Computed values

Si, niobium interstitial, charge +1, spin 1, about C3v symmetry, nucleus: Nb with 10 Si at 2.44 to 2.81 Å, part of the defect and with the most spin by DD-PBE0 on HSE06 geometries (remark: sensitive to the k-mesh) → local spin population from Voronoi analysis 0.693 electrons